When the (010) surface of Cu3Nb2O8 in #2 (14.4 Å film) is calculated with vdW-DF2 (remark: not the ground state), the magnetic moment per atom is 0.14 μB/atom. We ran mBEEF on Sn_{Se} in wurtzite magnesium selenide (1 in 24) and found that its net magnetic moment of the simulation cell (spin only) is 1.998 μB and its highest spin moment of any atom is 0.652 μB. We ran AM05 on δ-titanium nitride and found that its density of states N(E) averaged over approximately EF ± 0.4 eV is 0.401 states/eV per atom. When a neutral Ir vacancy in IrPTe in P213 (24-atom cell) is calculated with r2SCAN meta-GGA, the average displacement of first-nearest-neighbor atoms away from the defect site is 0.041 angstrom and the largest displacement of a host atom is 0.191 angstrom. When the (010) surface of In2Ga2N3As in #8 (5.1 Å film) is calculated with r2SCAN meta-GGA, the surface energy σ is 0.85 J/m². When Ru2InPb3 in #69 is calculated with r2SCAN+SOC, the density of states N(E) averaged over approximately EF ± 0.4 eV is 0.771 states/eV per atom. We ran r2SCAN+D3(BJ) on As substituting for S (site 1 of 7) in Nb2Mo2S7Se in P3m1 (1 in 21) and found that its substitution energy E_sub is 2.41 eV. We ran DFT (PBEsol) on the (101) surface of Sr2BiF2 in #139 (15.5 Å film) (remark: doubtful) and found that its workfunction is 2.08 eV.